Computed values

Formula & Symmetry & System & Theory & Result \\
\hline
monoclinic Pb₃Zn₃S₂Se₄ & Cm & - & SevenNet-l3i5 (machine-learned potential) & formation energy per atom -0.5 eV/atom \\
rhombohedral CoCrF₆ & R3̄ & - & RPA@r²SCAN & formation energy per atom -2.4 eV/atom \\
cubic LaCu₃O₄ & Pm3̄n & at 4 GPa & r²SCAN & lattice constant a 5.698 Å; density 7.066 g/cm³; avg. NN distance rNN 2.071 Å; shortest bond length from La to its first coordination sphere 2.467 Å; d_max from La to its first coordination shell 2.467 Å; relative volume change -2.278 % \\
TiW3S4Se4 & P3m1 & - & rVV10 & elastic stiffness c33 54.62 GPa; elastic stiffness c44 10.39 GPa; Poisson's ratio (Voigt–Reuss–Hill average) 0.262 \\